ScRuSi (P-62m)
functional: HSE06
remark: doubtful: it includes the strain energy of another functional's geometry
formation energy: -1.10 eV per atom

tetragonal MgPt2Al (I4/mmm, No. 139)
functional: HSE06
lowest optical phonon at the zone centre (negative if imaginary): 68.64 cm⁻¹

Li2LuAlO4 (I-42m)
functional: PET-OMAD-S (machine-learned potential)
remark: doubtful: it relaxed to a cell whose proportions differ from the given one's by over 8%
elastic constant C44: 56.59 GPa
Poisson's ratio (Hill average): 0.261
longitudinal speed of sound in a polycrystal: 5.261 km/s
transverse speed of sound in a polycrystal: 2.990 km/s
elastic Debye temperature: 450.0 K

Heusler TiFe2Sn
functional: MVS
density of states within about 0.4 eV of the Fermi level: 0.477 states/eV per atom